Calculated properties

| crystal | system | functional | remark | intrinsic coercive field from the path's steepest slope (forward) [MV/cm] | intrinsic coercive field from the path's steepest slope (backward) [MV/cm] |
|---|---|---|---|---|---|
| polar Pca2₁ HfO₂ with cation-site fractions of 6.25% Al and 6.25% Nb | zero stress, single Hf₂₈Al₂Nb₂O₆₄ SQS cell, homogeneous polarization switching with polar and spacer layers interchanged | DFT (r2SCAN) | the same calculation in r2SCAN+rVV10 missed its lab check; real films switch at far lower fields | 14.7 | 15.3 |
| wurtzite Al₀.₆₇Sc₀.₃₃N with 18.8% Zn on the cation sublattice compensated by V_N on 6.25% of N sites | zero pressure, single Al₂₃Sc₁₆Zn₉N₄₅ SQS realization, uniform (no nucleation or domain walls) switching through the layered hexagonal structure | DFT (LDA) | the same calculation in r2SCAN+rVV10 missed its lab check; real films switch at far lower fields | 8.3 | 6.5 |
| HfO₂ (Pca2₁) doped with Ti at 6.25% of the cation sublattice | uniform switching through the tetragonal structure, (111) film, ε_biax = -3%, one quasirandom Hf₃₀Ti₂O₆₄ cell | DFT (LDA) | the same calculation in r2SCAN+rVV10 missed its lab check; real films switch at far lower fields | 12.8 | 10.8 |
| polar orthorhombic (Pca21) Hf0.25Zr0.75O2 with uncompensated vacancies on 6.25% of the O sites | stress-free, one quasi-random Zr24Hf8O60 cell, uniform polarization reversal with oxygen crossing the cation planes, through Pbcm | DFT-PBEsol | the same calculation in r2SCAN+rVV10 missed its lab check; real films switch at far lower fields | 12.6 | 11.6 |
| polar Pca2₁ HfO₂ with cation-site fractions of 3.12% In and 3.12% Nb | zero stress, single Hf₃₀InNbO₆₄ SQS cell, homogeneous polarization switching with polar and spacer layers interchanged | r²SCAN+rVV10 | this method missed its lab check; real films switch at far lower fields | 15.6 | 15.5 |
| polar orthorhombic (Pca21) ZrO₂ with Y on 6.25% of the cation sites and compensating vacancies on 1.56% of the O sites | (111) film, -3% biaxial strain, Zr₃₀Y₂O₆₃ SQS cell, homogeneous polarization switching with polar and spacer layers interchanged | r²SCAN+rVV10 | this method missed its lab check; real films switch at far lower fields | 10.7 | 7.2 |
| w-AlN:Lu with Lu at 8.33% of cation sites | (0001) thin film, in-plane biaxial strain 0%, one Al₄₄Lu₄N₄₈ quasirandom supercell, homogeneous ferroelectric switching along the path through the planar h-BN-like configuration | r²SCAN+rVV10 | this method missed its lab check; real films switch at far lower fields | 35.6 | 35.6 |
| polar orthorhombic (Pca21) HfO₂ | -2% biaxially strained (111) film, homogeneous polarization reversal along the T-phase path | DFT (LDA) | the same calculation in r2SCAN+rVV10 missed its lab check; real films switch at far lower fields | 16.5 | 16.4 |
| polar orthorhombic (Pca21) HfO2 with Ca on 3.12% of the cation sites and compensating vacancies on 1.56% of the O sites | (001) film at -3% biaxial strain, one quasi-random Hf31CaO63 cell, uniform polarization reversal with the polar and spacer layers swapping roles | DFT-PBEsol | the same calculation in r2SCAN+rVV10 missed its lab check; real films switch at far lower fields | 14.7 | 14.1 |
| w-ZnO:Mg with Mg at 66.7% of cation sites | (0001) thin film, in-plane biaxial strain -2%, one Mg₃₂Zn₁₆O₄₈ quasirandom supercell, homogeneous ferroelectric switching along the path through the planar h-BN-like configuration | r²SCAN+rVV10 | this method missed its lab check; real films switch at far lower fields | 32.5 | 32.5 |
| cation–anion codoped Pca2₁ ZrO₂ (Ga on 12.5% of cation sites, F on 6.25% of anion sites) | fully relaxed, one Zr₂₈Ga₄O₆₀F₄ SQS, uniform switching through the tetragonal P4_2/nmc structure | DFT-PBEsol | the same calculation in r2SCAN+rVV10 missed its lab check; real films switch at far lower fields | 7.6 | 3.2 |
| wz-GaN:Zn,Ti with 25% Zn and 25% Ti as percentages of all cation sites | zero pressure, single Ga₂₄Zn₁₂Ti₁₂N₄₈ SQS realization, uniform (no nucleation or domain walls) switching through the layered hexagonal structure | DFT-PBEsol | the same calculation in r2SCAN+rVV10 missed its lab check; real films switch at far lower fields | 21.0 | 19.4 |
| polar orthorhombic (Pca21) HfO₂ with Cd on 6.25% of the cation sites and compensating vacancies on 3.12% of the O sites | zero pressure, single Hf₃₀Cd₂O₆₂ SQS realization, uniform (no nucleation or domain walls) switching via Pbcm with through-plane O displacement past the cations | DFT (r2SCAN) | the same calculation in r2SCAN+rVV10 missed its lab check; real films switch at far lower fields | 19.6 | 19.6 |
| polar orthorhombic (Pca21) ZrO₂ with Sr on 3.12% of the cation sites and compensating vacancies on 1.56% of the O sites | uniform switching through the tetragonal structure, (001) film, ε_biax = -2%, one quasirandom Zr₃₁SrO₆₃ cell | r²SCAN+rVV10 | this method missed its lab check; real films switch at far lower fields | 8.9 | 5.6 |
| wz-GaN:Zn,Zr with 25% Zn and 25% Zr as percentages of all cation sites | zero pressure, single Ga₂₄Zn₁₂Zr₁₂N₄₈ SQS realization, uniform (no nucleation or domain walls) switching through the layered hexagonal structure | DFT (LDA) | the same calculation in r2SCAN+rVV10 missed its lab check; real films switch at far lower fields | 17.6 | 18.2 |
| w-ZnO:Mg with Mg at 50% of cation sites | (0001) thin film, in-plane biaxial strain +3%, one Zn₂₄Mg₂₄O₄₈ quasirandom supercell, homogeneous ferroelectric switching along the path through the planar h-BN-like configuration | r²SCAN+rVV10 | this method missed its lab check; real films switch at far lower fields | 4.4 | 4.4 |